First-principles data

formula  symmetry  case  functional  remark  result
the reaction SiH(CH3)3* → Si(CH3)3* + H* on Mo(110) precovered with 2.9 (CH3)3CN per nm²  -  1.75 nm² cell  harmonic transition-state theory on optB88-vdW//rev-vdW-DF2  the same calculation in rev-vdW-DF2 missed its lab check on clean surfaces' barriers; the saddle is mainly another motion than the bond's breaking; may be too fast, as any rise to the separated fragments isn't counted  log10 of the forward rate constant in s⁻¹ (200 °C) 4.3; log10 of the forward rate constant in s⁻¹ (300 °C) 5.3; log10 of the forward rate constant in s⁻¹ (400 °C) 6.1
a-Ga-Zn-O (cation ratio Ga:Zn = 1:1)  -  Zn atom (bonded to 4 O; 4.00 Å from the defect) at an O vacancy holding one H (charge +1; as H on metal; the missing O was bonded to 2 Ga and 2 Zn; nearest metals Ga at 1.8 Å, Ga at 2.1 Å, Zn at 2.4 Å, Zn at 2.4 Å and Zn at 3.5 Å)  r2SCAN meta-GGA  not checked against measurements; a learned potential made the glass; without the cell's charged background, about 0.2 eV higher per unit of positive charge; with the core hole its sign may differ  initial-state Zn 1s binding-energy shift (relative to its element's mean in the defect-free film) 0.37 eV; initial-state Zn 1s binding-energy shift (relative to the same atom without the defect) -0.04 eV
cleavage of the Si–Si bond in the Si cluster model SiF$_{3}$-SiH$_{2}$F by HF in water  -  3 further explicit waters, etchant at 1 mol/L, an alternative to the lowest path found, associative path  DLPNO-CCSD(T)/CBS//B3LYP-D4 plus ωB97M-V/SMD solvation  this method missed its lab check  Gibbs energy barrier at 25 °C (largest rise from the reactants or any minimum reached first) 122.0 kJ/mol
WSi2  I4/mmm  C trapped at a vacancy of Si, C next to 1 Si and 4 W, including the vacancy's formation, C taken from diamond, removed Si referred to the pure element  r2SCAN+rVV10 on rescaled r2SCAN geometries  not checked against measurements; vacancy energies converge slowly with the cell's size in this crystal  solution energy (without zero-point energy) 3.81 eV
SiH2(NHtBu)2 adsorbed on bare wurtzite ZnO(10-10)  -  coverage 0.54 per nm², reacted: split into SiC8H21N2 (on O and Zn) and H (on Zn), 1 Si-H bond opened  RPBE-D3//r2SCAN+rVV10  not checked against measurements; other products may be lower  reactive adsorption energy from the gas (negative if exothermic) -3.16 eV
Zn(C$_{2}$H$_{5}$)Cl* → Zn(C$_{2}$H$_{5}$)* + Cl* on Co(0001)  -  -  harmonic transition-state theory on rev-vdW-DF2  this method missed its lab check on barriers; no saddle, as the path falls straight to the products; a reactant or product has no intact minimum  log10 of the backward rate constant in s⁻¹ (300 °C, per site at unit coverages) 3.7
Ta$_{2}$C (tantalum hemicarbide)  P$\bar{3}$m1  Zn$_{\mathrm{i}}$ migration  r2SCAN meta-GGA  -  Bader charge of Zn (in the lowest state) -1.32 e; magnetic moment of Zn (in the lowest state) 0 μB; relaxation volume (in the lowest state) 16.9 Å³; shortest Zn-Ta distance (in the lowest state) 2.36 Å; shortest Zn-C distance (in the lowest state) 2.52 Å
wurtzite GaN  P63mc  F on N's site next to F on N's site, charge +1, spin 1/2, about C1 symmetry, nucleus: F with 2 Ga at 1.94 to 2.02 Å and 1 F at 2.22 Å, part of the defect, 4.18 Å from the atom with the most spin  PBEsol on HSE06 geometries  this charge is never the stable one  net spin on the atom (in its Voronoi cell) 0.001 electrons
surface reaction H$_{2}$(a) → 2 H(a) on iridium (111) precovered with 2.5 Me-amd per square nanometre  -  1.61 nm² cell, Me-amd: N,N'-dimethylacetamidinate  r2SCAN+rVV10//rev-vdW-DF2  the same calculation in rev-vdW-DF2 missed its lab check on clean surfaces' barriers; the saddle is mainly another motion than the bond's breaking  activation barrier from the adsorbed reactant 0.20 eV; reverse activation barrier from the separately adsorbed products 1.33 eV; energy of the transition state relative to the gas-phase reactant 0.10 eV
WO$_{3}$ (tungsten trioxide)  P2$_{1}$/c  Sr atom occupying a W lattice site, with the pure elements as reservoirs  rev-vdW-DF2 with HSE06 band edges  not converged with the cell's size; not checked against measurements  formation energy with Fermi level in mid gap 5.97 eV; most stable charge with Fermi level in mid gap 0.00 e
diffusion of the pair of substitutional As and a vacancy on Si sites along the coincidence interface of tetragonal MoSi2(110) with Ti-terminated TiN(111)  -  matched at 4:9 surface cells, rotated by 0.1°, TiN strained by 0.9% and 0.6%  DFT (PBEsol)  the same calculation in r2SCAN missed its lab check; an idealized interface  segregation energy from the same defect in bulk MoSi2 (negative if bound) -1.18 eV
gaseous Sc(NEtMe)2(OH)  -  name: bis(ethylmethylamido)(hydroxo)scandium  ωB97M-V without VV10//ωB97X-D3(BJ)  not checked against measurements  mean static electronic polarizability 20.3 Å³
Pmc21 MgZnO$_{2}$ doped with 2.6×10^21 cm^-3 Cl on O sites (6.25% substitution)  -  ordered alloy, periodic array of neutral dopants, site beside 2 Mg and 2 Zn, at the undoped r2SCAN lattice, site symmetry m, no spin-orbit coupling  LAK on r2SCAN geometries  the same calculation in HSE06 missed its lab check; another form is close in energy, and other methods may prefer it  optical effective mass along a (undoped host with as many electrons in rigid bands) 0.587 m_e; optical effective mass along b (undoped host with as many electrons in rigid bands) 0.606 m_e; optical effective mass along c (undoped host with as many electrons in rigid bands) 0.596 m_e
VN (vanadium nitride)  P$\bar{6}$m2  Na$_{\mathrm{i}}$ migration  optB86b-vdW on r2SCAN geometries  not checked against measurements; a structure wasn't relaxed in its final electronic state  migration barrier (along [001]) 0.45 eV; migration barrier (in all three dimensions) 1.10 eV; solution energy at the highest saddle (against bulk Na) 11.95 eV
RuTi  Pm-3m  Na migration by the vacancy mechanism, on Ti's site, paired with a vacancy of Ti, rich limits set by the pure elements or spontaneous vacancies, ignoring other compounds  r2SCAN meta-GGA  this method missed its lab check; may not be converged with the cell's size; an upper bound; diffusion in real samples may be far faster  activation energy of diffusion with equilibrium vacancies (Ru-rich) 5.01 eV; activation energy of diffusion with equilibrium vacancies (Ti-rich) 6.71 eV
amorphous Ga-Zn oxide (Ga:Zn = 1:2)  -  O atom (of a hydroxyl; neighbours Zn at 1.88 Å (which has 4 O), Zn at 1.90 Å (3 O); H at 0.973 Å; 0.97 Å from the defect) at interstitial H (charge -1; as a hydroxyl; nearest metals Zn at 2.4 Å, Zn at 2.4 Å, Ga at 2.5 Å, Zn at 2.9 Å and Zn at 3.1 Å)  r2SCAN meta-GGA  not checked against measurements; a learned potential made the glass; metals trap two of the electrons, and in HSE06 such forms are almost never as stable as charge +1; includes a lasting rearrangement of the glass; without the cell's charged background, about 0.2 eV higher per unit of positive charge; with the core hole its sign may differ  initial-state O 1s binding-energy shift (relative to its element's mean in the defect-free film) -0.02 eV; initial-state O 1s binding-energy shift (relative to the same atom without the defect) 0.08 eV
interstitial Ge near the interface of HfO2/SiO2 on Si0.75Ge0.25(001) strained to Si  -  1.4 Å into the amorphous SiO2 from interface 4, the lower (001) face of Si0.75Ge0.25 against SiO2, bonded to 3 O at charge +2, bonded to 1 H + 1 O + 2 Si at charge 0, Fermi level at the VBM of Si0.75Ge0.25, against Ge  r2SCAN meta-GGA  one site in one model; its depth differs with its charge; not checked against measurements  formation energy (charge +1) 2.69 eV
4H-silicon carbide  -  Al atom occupying a Si lattice site adjacent to a Cl atom occupying a C lattice site, 4H polytype, charge +1, spin 1/2, on the hexagonal site of C and the hexagonal site of Si, about Cs symmetry, nucleus: Al with 3 C at 1.91 Å and 1 Cl at 2.30 Å, part of the defect, 3.88 Å from the atom with the most spin  HSE06 hybrid DFT  -  quadrupole coupling eQVzz/h of ²⁷Al 29.4 MHz; field-gradient asymmetry η 0.02; net spin on the atom (in its Voronoi cell) 0.000 electrons
F-covered Pd(111) at a coverage of 11.4 F atoms/nm², starting from the clean surface  -  0.79 nm² cell  r2SCAN+rVV10  a rebuilt layer, which a real surface needn't reach; its electronic state is in doubt; r2SCAN+rVV10's magnetism here may be an artefact; this method missed its lab check on level shifts  work function 6.70 eV; change in work function from the unmodified surface 1.45 eV
amorphous In-Ga-Zn-O (In:Ga:Zn = 3:1:2)  -  Zn atom (bonded to 4 O; 3.58 Å from the defect) at an O vacancy holding one H (charge -1; as H on metal; the missing O was bonded to 1 In, 1 Ga and 2 Zn; nearest metals Ga at 2.0 Å, Zn at 2.1 Å, Zn at 2.1 Å, In at 2.5 Å and Ga at 3.3 Å)  r2SCAN meta-GGA  not checked against measurements; a learned potential made the glass; it may ionize in a larger cell; metals trap two of the electrons, and in HSE06 such forms are almost never as stable as charge +1; without the cell's charged background, about 0.2 eV higher per unit of positive charge; with the core hole its sign may differ  initial-state Zn 1s binding-energy shift (relative to its element's mean in the defect-free film) -0.04 eV; initial-state Zn 1s binding-energy shift (relative to the same atom without the defect) 0.23 eV
6-layer WS$_{2}$ stacked AbA BcB AbA BcB CaC BcB from bottom to top  -  sites lettered from the bottom, anions in capitals  HSE06 on r2SCAN+rVV10 geometries  not checked against measurements  valence band maximum relative to the vacuum above (at Γ) -5.507 eV; share of the valence band maximum on layer 1 from the bottom 2 %; share of the valence band maximum on layer 2 from the bottom 9 %; share of the valence band maximum on layer 3 from the bottom 20 %; share of the valence band maximum on layer 4 from the bottom 33 %; share of the valence band maximum on layer 5 from the bottom 30 %
reaction Rh(EtCp)(chd)* → Rh(cyclo[C(CHCH3)CHCHCHCH])(chd)* + H* on Rh(111) precovered with 7.6 O per nm²  -  1.57 nm² cell, chd: 1,3-cyclohexadiene  harmonic transition-state theory on r2SCAN+rVV10//rev-vdW-DF2  the same calculation in rev-vdW-DF2 missed its lab check on clean surfaces' barriers; the energy of spin polarization is rev-vdW-DF2's; the layer rearranges into a lower form than its reference; includes a transfer of charge that depends on the cell, and is probably overstated; the layer has a lower arrangement that the search missed; the barrier may be too high, as the path starts above the reactants' lowest state; counts from the reactant's rearranged layer; the top may be too high, as its layer is in a higher form than the reactant's; the search may have missed a lower arrangement of the layer; the slab's lower magnetic state isn't used; may be too fast, as any rise to the separated fragments isn't counted  log10 of the forward rate constant in s⁻¹ (200 °C) 11.2; log10 of the forward rate constant in s⁻¹ (300 °C) 11.3; log10 of the forward rate constant in s⁻¹ (400 °C) 11.4
a 6-atom Nb cluster on α-cristobalite SiO2(101) with 4.9 single silanols per nm²  -  unreacted with the surface  HSE06+D3(BJ)//r2SCAN+rVV10  the same calculation in r2SCAN+rVV10 missed its lab check; rests on an intact structure that is metastable against reacting with the surface; the program warned about an electronic state; the flat form isn't level  energy of the heaped or upright form less the flat-lying form -2.80 eV
amorphous In-Ga-Zn-O (In:Ga:Zn = 2:1:2)  -  O atom (bonded to 1 In and 2 Zn at 1.87 to 2.01 Å), defect-free, quenched sample 7  r2SCAN meta-GGA  such values missed their lab check; a learned potential made the glass  quadrupole coupling C_Q of ¹⁷O 5.00 MHz; field-gradient asymmetry η 0.32
O(2×2)/Ru(0001) surface with hcp-site O at 1/4 ML coverage  -  surface Ru atom (bonded to 9 Ru, and to O of the adsorbate; 1.1 Å below the adsorbate-free surface's top heavy atom; one of 2 alike) beside intact adsorbed Hf(OtBu)4, coverage 0.57 per nm²  RPBE ΔSCF on r2SCAN+rVV10 geometries  its lab check passed, but had no case like this; a bond of the surface opens  core-level Ru 3d5/2 binding energy (from the Fermi level, calibrated to one measured line) 279.66 eV; core-level Ru 3d5/2 binding-energy shift (relative to the substrate's own line) -0.34 eV
parallel-plate capacitor of wurtzite-type Al$_{0.86}$B$_{0.14}$N(0001) with both Al(111) plates grounded  -  8 cation planes thick, ordered alloy with zigzag chains of the rarer cation, fcc Al strained to fit the film, abrupt single-domain model, planes counted from the interface that the polarization points away from  r2SCAN+rVV10  not checked against measurements; the electrode is strained by up to 5.2%; an electrode reconstructed  mean cation Bader charge in cation plane 7 2.36 e; mean cation Bader charge in cation plane 8 2.06 e
clean Si(001)-2×1, with its top layer of Sb  -  neutral S atom on Si's site, 2.36 nm² cell  rev-vdW-DF2//r2SCAN+rVV10  r2SCAN+rVV10 missed its lab check; its electronic state is in doubt; may include the trapping of the dopant's carrier; the dopant has lost some of that site's bonds  segregation energy from the ninth atomic layer to the second atomic layer (negative if favourable) -0.70 eV
I-precovered (7.5 nm⁻²), Al-terminated θ-CuAl$_{2}$(001) with adsorbed H$_{2}$  -  1.46 nm² cell  r2SCAN+rVV10//rev-vdW-DF2  the same calculation in rev-vdW-DF2 missed its lab check on clean surfaces; the surface itself rearranges; may include a further rebuilding of the surface  adsorption energy (negative if bound) -0.05 eV; change in adsorption energy from the clean surface (positive if weaker) 0.00 eV
germanium-doped AlAs (F-43m) with a dopant concentration of 6.8×10²⁰ atoms/cm³ (3.12% of the arsenic replaced)  -  periodic array of neutral dopants, at the undoped r2SCAN lattice, no spin-orbit coupling  LAK on r2SCAN geometries  the same calculation in HSE06 missed its lab check  optical effective mass (undoped host with as many holes in rigid bands) 0.568 m_e; unscreened plasma energy (undoped host with as many holes in rigid bands) 1.29 eV
adlayer of HfCp on Si-terminated HfSi(210) (axes b < c < a)  -  2.14 nm² cell  rev-vdW-DF2  -  work function (4.2 per nm²) 3.13 eV; mean Bader charge per adsorbate (4.2 per nm²) 0.29 e; work function (4.7 per nm²) 3.14 eV; mean Bader charge per adsorbate (4.7 per nm²) 0.25 e
CdTe (cadmium telluride)  -  Sb atom occupying a Cd lattice site, net spin 1 μB at charge +2 and 0 μB at charge +1  DD-r2SCAN  such values missed their lab check  emission width at 0 K (electron capture at charge +2) 0.14 eV
clean monoclinic HfO$_{2}$($\bar{1}$11) slab  -  I atom (bonded to Hf) of intact adsorbed HfI4, coverage 0.76 per nm²  r2SCAN ΔSCF on r2SCAN+rVV10 geometries  its lab check passed, but had no case like this  core-level I 3d5/2 binding energy (from the vacuum level of the adsorbate-free surface, calibrated to one measured line) 624.09 eV